Computed values

| Crystal | Symmetry | System | Functional | Result |
|---|---|---|---|---|
| KF·2H2O | Pmc21 | (100) surface, ending in 0.5 F (out of FH2O) over H and, on the other side, ending in F0.5H2O (out of FH2O) over H | r2SCAN+rVV10 | mean E_surf 0.34 J/m2; occupied surface-state energy relative to the VBM 0.15 eV; half the trace of the mean surface stress tensor (tensile positive) 0.6 N/m |
| Ga2GeS | I-42d | (101) surface, ending in half a plane of Ga over Ge, Ga and Ge and, on the other side, ending in half a plane of Ga over S, Ga and S | r²SCAN | mean E_surf 0.78 J/m2; half the trace of the mean surface stress tensor (tensile positive) 1.0 N/m |
| tetragonal Al2BiSb(101) slab | I-42d, #122 | terminated by a half-occupied layer of Bi, with Al beneath | r2SCAN+rVV10 | mean E_surf 0.83 J/m2; bulk CBM minus lowest unoccupied surface-state energy 0.56 eV; half the trace of the mean surface stress tensor (tensile positive) 1.8 N/m |
| ternary skutterudite Rh2Ge3Se3(11-20) slab | R-3, #148 | Ge2Se2-terminated, with Rh4Ge2Se2 beneath and, on the other side, Se-terminated, with Ge beneath | r²SCAN | mean E_surf 1.15 J/m2; half the trace of the mean surface stress tensor (tensile positive) -0.1 N/m |